{"compound": "InTa2S4", "space_group": "Pmm2", "method": "r²SCAN+rVV10", "density [g/cm³]": 6.68, "energy above competing phases [meV/atom]": 27, "cohesive energy [eV/atom]": 5.61, "states at Fermi level [per eV per atom]": 0.34}
{"compound": "Cs2GeSbAs", "space_group": "P-1", "method": "r²SCAN+rVV10", "density [g/cm³]": 4.61, "cohesive energy [eV/atom]": 2.81}
{"compound": "NaLaGeSe4", "space_group": "P21", "method": "r²SCAN+rVV10", "density [g/cm³]": 4.81, "energy above competing phases [meV/atom]": 22, "cohesive energy [eV/atom]": 4.19}
{"compound": "PtBeSi", "space_group": "F-43m", "method": "r2SCAN", "density [g/cm³]": 8.99, "energy above competing phases [meV/atom]": 58, "cohesive energy [eV/atom]": 5.23, "states at Fermi level [per eV per atom]": 0.37}
{"compound": "Li3IrH2", "space_group": "P-3m1", "method": "r2SCAN", "density [g/cm³]": 6.35, "energy above competing phases [meV/atom]": 18, "states at Fermi level [per eV per atom]": 0.22}
{"compound": "LaPd2SiP", "space_group": "I4mm", "method": "optB86b-vdW", "density [g/cm³]": 7.66, "energy above competing phases [meV/atom]": 37, "states at Fermi level [per eV per atom]": 0.40}
{"compound": "CsVB2O6", "space_group": "Cc", "method": "r2SCAN", "density [g/cm³]": 3.45, "energy above competing phases [meV/atom]": 31, "cohesive energy [eV/atom]": 6.00}
{"compound": "Sr3In2P4", "space_group": "Pnnm", "expt.": "density = 4.28 g/cm³ (orthorhombic, X-ray density)", "method": "r²SCAN+rVV10", "density [g/cm³]": 4.27, "energy above competing phases [meV/atom]": -12, "cohesive energy [eV/atom]": 3.84}
{"compound": "PdAsH", "space_group": "Imma", "method": "r2SCAN", "density [g/cm³]": 7.71, "energy above competing phases [meV/atom]": 162, "cohesive energy [eV/atom]": 3.18, "states at Fermi level [per eV per atom]": 0.24}
{"compound": "BaSb2S4", "space_group": "C2/m", "method": "r²SCAN+rVV10", "density [g/cm³]": 4.63, "energy above competing phases [meV/atom]": 64, "cohesive energy [eV/atom]": 3.83}
{"compound": "NaReSiO6", "space_group": "I-4", "method": "r2SCAN", "density [g/cm³]": 5.93, "cohesive energy [eV/atom]": 5.45}
{"compound": "NaIrS2", "space_group": "P-3m1", "method": "r2SCAN", "density [g/cm³]": 6.46, "energy above competing phases [meV/atom]": -68, "cohesive energy [eV/atom]": 4.39}